Simulation summary

DFT (r2SCAN) run on hexagonal copper(I) thiocyanate (P6_3mc), (11-20) slab, CuSCN termination above CuSCN finished: outer atoms move out from slab middle (Cu) = -0.72 Å, outer atoms move out from slab middle (C) = -0.16 Å, outer atoms move out from slab middle (N) = -0.36 Å, outer atoms move out from slab middle (S) = 0.17 Å
DFT (r2SCAN) run on SrAu3Al2 (Pnma), (101) surface, ending in Sr over 2 Au finished: outer atoms move out from slab middle (Sr) = -0.33 Å
r2SCAN+rVV10 run on trigonal SrAg2Te2 (P-3m1), (0001) slab, Ag termination above Te finished: outer atoms move out from slab middle (Ag) = -0.59 Å
DFT (r2SCAN) run on AgHg2BS4 (Pmn21), (010) surface, ending in S over Ag finished: outer atoms move out from slab middle (S) = 0.23 Å
DFT (r2SCAN) run on orthorhombic sodium gallium hydride (Cmcm), (001) slab, H termination above NaGaH2 finished: outer atoms move out from slab middle (H) = 0.03 Å
DFT (r2SCAN) run on monoclinic ZnAl2Se2S2 (C2), (100) slab, Se (out of SeS) termination above S (out of SeS) and ZnAl2 finished: outer atoms move out from slab middle (Se) = 0.17 Å
r2SCAN+U run on trigonal InAlVF6 (P312), (0001) slab, a half-occupied layer of In termination above 3 F finished: outer atoms move out from slab middle (In) = -0.43 Å
r2SCAN+rVV10 run on rhombohedral NaZr2AsTe2 (R-3m), (0001) slab, a half-occupied layer of Na termination above Te finished: outer atoms move out from slab middle (Na) = -0.33 Å
DFT (r2SCAN) run on YPd2Sn (Fm-3m), (111) surface, ending in half a plane of Sn over Pd finished: outer atoms move out from slab middle (Sn) = -0.18 Å
r2SCAN+rVV10 run on orthorhombic BaSrMgAsP (Cmc2_1), (010) slab, Ba termination above As finished: outer atoms move out from slab middle (Ba) = -0.25 Å
DFT (r2SCAN) run on GdCd2 (P6/mmm), (10-11) surface, ending in Cd over Gd finished: outer atoms move out from slab middle (Cd) = -0.22 Å
DFT (r2SCAN) run on tetragonal MgIn8 (I4/mmm), (110) slab, 3 In termination above MgIn2 finished: outer atoms move out from slab middle (In) = 0.06 Å
r2SCAN+U run on orthorhombic vanadium sesquioxide (Iba2), (111) slab, 3 O termination above 2 O finished: outer atoms move out from slab middle (O) = -0.04 Å
r2SCAN+U run on rhombohedral CrWF6 (R-3), (11-20) slab, F termination above F and F finished: outer atoms move out from slab middle (F) = -0.18 Å
DFT (r2SCAN) run on monoclinic lithium orthoniobate (P2/c), (011) slab, Li2O termination above O finished: outer atoms move out from slab middle (Li) = -0.07 Å, outer atoms move out from slab middle (O) = 0.10 Å
DFT (r2SCAN) run on trigonal CaRu2O6 (P-31m), (10-11) slab, O termination above O and Ru finished: outer atoms move out from slab middle (O) = 0.00 Å